DFT results

CuHfTiP$_{3}$ (Pmm2) was studied in DFT (PBEsol), where its mass density equals 7.080 g/cm3, its mean nearest-neighbour (NN) spacing equals 2.506 Å, its lattice parameter a equals 3.411 Å, its unit-cell parameter b equals 3.466 Å, its unit-cell parameter c equals 7.594 Å and its average distance from the P site to its first coordination shell equals 2.559 Å.